DFT results

C12H12Br3N2Sb (space group P-1) / r2SCAN+rVV10 / average partial charge on nitrogen by Bader partitioning: -1.37 e / average partial charge on hydrogen by Bader partitioning: 0.07 e / average partial charge on carbon by Bader partitioning: 0.17 e / average partial charge on antimony by Bader partitioning: 1.54 e / average partial charge on bromine by Bader partitioning: -0.57 e
Sr3RhBi3 (space group C2/m) / r2SCAN+rVV10 / zz component of the Rh electric-field-gradient tensor in its principal axis system: 3.12 ×10²¹ V/m² / asymmetry parameter η of the Rh EFG tensor: 0.74
Sc5HfN4 (space group C2/m) / r²SCAN / ε″ (interband, 3 eV): 5.0 / ε″ (interband, 5 eV): 5.9
LiMg2NpO6 (space group R3) / HSE / calculated smallest valence-to-conduction band separation at the same k-point: 3.05 eV / bandgap calculated with spin–orbit coupling (SOC): 2.74 eV / calculated direct band gap with SOC: 2.76 eV
CuCaBa3 (space group Pm-3m) / r²SCAN / real permittivity ε′ at 633 nm: -8.0 / absorptive part ε2 of the complex permittivity for 633 nm light: 6.1
NpI3Br (space group Cmcm) / r2SCAN+rVV10 / E(VB) − E(VB−1) in the spin channel of the valence-band maximum: 0.00 eV
TiCrCuS4 (space group Pnma) / HSE / calculated smallest valence-to-conduction band separation at the same k-point: 1.03 eV
KIBr (space group C2/m) / r2SCAN+rVV10 shifted to the HSE06 gap / calculated absorption threshold measured from the band-gap energy: 0.33 eV / absorption threshold for vertical transitions at α = 10 μm⁻¹: 3.33 eV / optical absorption coefficient for vertical transitions at a wavelength of 589 nm: 0.00 per μm / ideal solar cell efficiency for a 0.5 μm thick absorber with direct absorption only: 2.9 %
SrCuC2O6 (space group P-1) / r2SCAN+U / cell volume per atom: 11.8 Å³ per atom
Zn2Zr2Mg (space group Cmmm) / r²SCAN / Zr quadrupolar coupling constant CQ (absolute value): 38.9 MHz / highest ν_NQR(Zr): 11.6 MHz / zz component of the Zn electric-field-gradient tensor in its principal axis system: 4.49 ×10²¹ V/m² / asymmetry parameter η of the Zn EFG tensor: 0.34 / Zn quadrupolar coupling constant CQ (absolute value): 13.3 MHz / highest ν_NQR(Zn): 3.89 MHz
AgPtAsO6 (space group P-31c) / HSE / calculated band gap: 0.59 eV
NiCu4Au (space group C2/m) / r²SCAN / zz component of the Ni electric-field-gradient tensor in its principal axis system: -0.99 ×10²¹ V/m² / asymmetry parameter η of the Ni EFG tensor: 0.32 / Ni quadrupolar coupling constant CQ (absolute value): 3.87 MHz / highest ν_NQR(Ni): 1.97 MHz